{"compound": "AgPbSeI", "space_group": "R3m", "method": "PBEsol", "C33 [GPa]": 57.30, "C44 [GPa]": 12.60, "ν_VRH": 0.386, "aggregate compressional wave velocity V_P [km s⁻¹]": 2.839, "polycrystalline transverse sound velocity [km s⁻¹]": 1.222, "Debye temperature (elastic) [K]": 135.6}
{"compound": "Co2YGe2", "space_group": "I4/mmm", "system": "-1.5% biaxial strain in the (001) plane", "method": "LDA", "DOS within ~0.2 eV of E_F [states/eV per atom]": 0.542, "energy difference ΔE with respect to the unstrained lattice [meV/atom]": 4.880, "average in-plane stress (tensile positive) [GPa]": -3.649}
{"compound": "chalcopyrite AISe", "system": "-3% uniaxial strain along [110]", "method": "r2SCAN", "energy difference ΔE with respect to the unstrained lattice [meV/atom]": 3.177, "uniaxial stress (tension positive) [GPa]": -1.190}
{"compound": "TiMoSiGe3", "space_group": "C2", "system": "-2.25% biaxial strain in the (010) plane", "method": "r2SCAN", "volume [Å3/atom]": 14.7}
{"compound": "InSbS3", "space_group": "Pmn21", "method": "HSE06+D3(BJ)", "calculated lowest direct bandgap [eV]": 1.416}
{"compound": "PtNb2Ta2", "space_group": "Cm", "method": "r2SCAN", "lattice parameter a [angstrom]": 10.11, "lattice constant b [angstrom]": 3.400, "unit-cell edge length c [angstrom]": 7.145, "mass per unit volume [g/cm^3]": 14.19, "average nearest-neighbor distance [angstrom]": 2.807, "conventional unit cell angle β [degrees]": 134.9}
{"compound": "AgPt6Sb", "space_group": "Fm-3m", "method": "PBEsol", "lowest optical-branch frequency at the BZ center (negative for an imaginary mode) [1/cm]": 31.03}
{"compound": "Mg2ZnN2", "space_group": "I4/mmm", "system": "-1.2% biaxial strain in the (100) plane", "method": "r2SCAN", "calculated lowest direct bandgap [eV]": 0.691}
{"compound": "Ga5P4Sb", "space_group": "I-4", "method": "PET-OMat-S (machine-learned potential)", "enthalpy of formation [eV/atom]": -0.34}
{"compound": "Nb3N5", "space_group": "Cmcm", "method": "PBEsol", "highest Gamma-point phonon wavenumber of the calculated cell [1/cm]": 832.1}
{"compound": "MnHg4Se2Te3", "space_group": "Imm2", "method": "HSE06", "remark": "not the ground state", "enthalpy of formation [eV/atom]": -0.37}
{"compound": "lithium fluorosulfate (LiSO3F)", "space_group": "C2/m", "system": "-1.5% biaxial strain in the (001) plane", "method": "HSE06+D3(BJ)", "calculated lowest direct bandgap [eV]": 8.241, "energy difference ΔE with respect to the unstrained lattice [meV/atom]": 0.997, "average in-plane stress (tensile positive) [GPa]": -0.835}